Q: What does PBE+D3 give for an ultrathin sheet of In₂SeS (uniaxially strained by +1.2% along a shortest lattice vector) (remark: doubtful)?
A: The ionisation energy is 6.11 eV.

Q: What does HSE06 give for an ultrathin sheet of Mo₃TiS₆Se₂ (biaxial strain ε∥ = +1%) (remark: doubtful: the step to a band edge, which was taken from another method's bands, may not hold here)?
A: The ionisation energy is 6.17 eV.

Task: estimate the rVV10 result for a sheet of ScSb3Se3Te3.
Answer: ionisation energy 5.25 eV

Q: What does PBEsol0 give for an ultrathin sheet of tin disulfide (uniaxially strained by +1% along a shortest lattice vector)?
A: The ionisation energy is 7.76 eV.

Task: estimate the PBE result for a sheet of GeSe (-0.5% biaxial strain in its plane) (remark: doubtful).
Answer: ionisation energy 5.62 eV

Q: What does HSE06+D3(BJ) give for a sheet of InI3?
A: The ionisation energy is 7.13 eV.

Q: What does PBEsol give for an ultrathin sheet of Bi₂Se₂Te (biaxial strain ε∥ = +1.6%)?
A: The ionisation energy is 6.15 eV.

Task: estimate the PBE result for a sheet of YInTe2Cl2 (+1.2% biaxial strain in its plane) (remark: doubtful).
Answer: ionisation energy 5.81 eV

Q: What does PBE give for an ultrathin sheet of diphosphorus triselenide (uniaxial ΔL/L0 = -1% along the in-plane direction orthogonal to a shortest lattice vector)?
A: The ionisation energy is 5.38 eV.

Task: estimate the HSE06@PBE result for a sheet of SnGeBi4Te8 (remark: doubtful).
Answer: ionisation energy 5.40 eV

Task: estimate the HSEsol result for an ultrathin sheet of vanadium disulfide.
Answer: ionisation energy 6.70 eV

Q: What does PBE give for an ultrathin sheet of Bi₂SSeTe (remark: doubtful)?
A: The ionisation energy is 6.30 eV.